thermal ALD of MoSi2 on Mo/Si-terminated tetragonal MoSi2(110) from MoO2Br2, then SiH4, then H2, doses: 10 Pa for 2 s then 100 Pa for 10 s then 100 Pa for 10 s, with 5 s purges by a mean-field microkinetic model on RPBE//rev-vdW-DF2 (worse than guessing on published processes) (remark: this model missed its lab check; some by-products' volatility is assumed; no growth of MoSi2, with solid SiO2 favoured; that may be false, as this functional puts deposition too far uphill) => net Mo growth per cycle (100 °C) 0.00 atoms/nm², net Si growth per cycle (100 °C) 0.00 atoms/nm², net Mo growth per cycle (200 °C) 0.097 atoms/nm², net Si growth per cycle (200 °C) 0.19 atoms/nm²